DFT results

## sublimation In2(C7H10F6NO2)2(Me)4(s) → In2(C7H10F6NO2)2(Me)4(g) (C7H10F6NO2 has SMILES COCCNCC([O-])(C(F)(F)F)C(F)(F)F), molecular solid, space group: P21/c, formula units per primitive cell: 2
r²SCAN-D4//rev-vdW-DF2 results
remark: the same calculation in rev-vdW-DF2 missed its lab check on differences between like compounds
static sublimation energy (no vibrations): 151.7 kJ/mol
sublimation enthalpy at 298 K: 145.1 kJ/mol
D4 dispersion part of the static sublimation energy: 90.4 kJ/mol

## decomposition of adsorbed Ti(CH3)(NH3)Cl3 to adsorbed Ti(NH3)Cl3 and adsorbed CH3 on N/Ti-terminated TiN(100)
optB88-vdW//rev-vdW-DF2 results
remark: the same calculation in rev-vdW-DF2 missed its lab check
activation barrier from the adsorbed reactant: 1.30 eV

## cubic Y2O3 (Ia-3), Ni on Y's site, in its lowest form at each charge
DFT (r2SCAN) results
remark: the supercell may bias an open shell's anisotropy; not checked against measurements
lowest principal value of the elastic dipole (positive if it expands the crystal) (charge -1, Fermi level at the valence band top): -8.3 eV
middle principal value of the elastic dipole (positive if it expands the crystal) (charge -1, Fermi level at the valence band top): -8.3 eV
highest principal value of the elastic dipole (positive if it expands the crystal) (charge -1, Fermi level at the valence band top): -4.1 eV

## Y2Cu2In (P4/mbm), r2SCAN structure
hybrid DFT (HSE06) results
product ρλ of resistivity and mean free path (constant mean free path, along a): 17.6 ×10⁻¹⁶ Ω m²
product ρλ of resistivity and mean free path (constant mean free path, along c): 9.35 ×10⁻¹⁶ Ω m²
product ρλ of resistivity and mean free path (constant mean free path, from the conductivity's mean over directions): 13.6 ×10⁻¹⁶ Ω m²

## Ru(0001), with a quarter layer of O in hcp hollows (2×2), surface Ru atom (bonded to H and 9 Ru, and to 2 B of the adsorbate; 1.1 Å below the adsorbate-free surface's top heavy atom) beside reacted B2H6 (split into B2H5 (on Ru) and H (on Ru)), coverage 0.99 per nm²
RPBE ΔSCF on r²SCAN+rVV10 geometries results
remark: its lab check passed, but had no case like this; other products may be lower
core-level Ru 3d5/2 binding energy (from the Fermi level, calibrated to one measured line): 279.78 eV
core-level Ru 3d5/2 binding-energy shift (relative to the substrate's own line): -0.22 eV

## Al (Fm-3m), Cu-Cu pair (Cu on Al's site), 108-site supercell
PBEsol on rescaled r²SCAN geometries results
remark: the same calculation in r2SCAN missed its lab check on indium's pairs in Cu and Ag; takes r2SCAN's k-mesh correction, which is too large for this functional; may not be converged with the k-mesh
binding energy (of the most stable configuration found, positive if they attract): 0.068 eV

## amorphous Si4O5N2, one triplet O2 molecule, at one cell's lowest site, centred 2.69 Å from the nearest atom of the undisturbed glass, closest contact O to O 2.77 Å
r²SCAN+rVV10 results
remark: not checked against measurements; a learned potential made the glass; the search can miss sites where the gas takes an electron or reacts
solution energy (from the free gas, negative if bound): -0.22 eV
zero-point correction to the solution energy: 0.04 eV

## LaNi2Ge2 (I4/mmm), crystal structure from r2SCAN
DFT (r2SCAN) results
ballistic conductance per area (across the (001) plane): 0.667 ×10¹⁵ S/m²
ballistic conductance per area (across the (100) plane): 0.611 ×10¹⁵ S/m²
ballistic conductance per area (across the (110) plane): 0.596 ×10¹⁵ S/m²
ballistic conductance per area (across the (101) plane): 0.664 ×10¹⁵ S/m²
ballistic conductance per area (across the (111) plane): 0.632 ×10¹⁵ S/m²

## H2S adsorbed on α-cristobalite SiO2(101) with 4.9 Cl per nm², coverage 0.61 per nm², intact
HSE06-D3//r²SCAN+rVV10 results
remark: not checked against measurements
adsorption energy (negative if bound): -0.25 eV

## bare amorphous InGaZnO4, surface Zn atom (bonded to 3 O, and to N of the adsorbate; 1.6 Å below the adsorbate-free surface's top heavy atom) beside reacted ZrCp(NMe2)3 (split into C9H17N2Zr (on O and Zn) and C2H6N (on Ga)), coverage 0.86 per nm²
r²SCAN+rVV10 results
remark: one small patch, and a learned potential made the glass; other products may be lower
shortest bond length Zn-O: 1.93 Å
longest bond length Zn-O: 2.01 Å
bond length Zn-N (to the adsorbate): 2.07 Å

## binding of F⁻ to [Ba(H2O)9]²⁺ in water to give [BaF(H2O)7]⁺ and 2 H2O
ωB97M-V/SMD//B3LYP-D4 with no outer waters results
remark: this method missed its lab check; the method's mean absolute error on like measurements is 8.1 log units
log10 of the binding constant at 25 °C: 11.2
standard Gibbs energy of reaction at 25 °C: -64.2 kJ/mol

## gaseous NbMe3, name: trimethylniobium
ωB97M-V//ωB97X-D3(BJ) results
remark: the singlet is spin-contaminated, so the true gap may differ much
electronic energy of the singlet relative to the triplet: 0.16 eV